r2SCAN+rVV10 gives Pd3Ag6Sn2Bi (P3m1) a density of states within about 0.4 eV of the Fermi level of 0.289 states/eV per atom. r²SCAN predicts that antiperovskite InLa3O has a volume of 26.3 Å³/atom. HSE gives CoIn3Pt2 (P-3m1, No. 164) (remark: doubtful: it includes the strain energy of another functional's geometry) a formation energy of -0.47 eV/atom. GGA-PBEsol gives CGeSi (I-4m2, No. 119) (+3% biaxial strain in the (001) plane) a density of states within about 0.2 eV of the Fermi level of 0.142 states/eV per atom, an energy relative to the unstrained cell of 10.53 meV/atom and a mean in-plane stress, positive in tension of 3.915 GPa.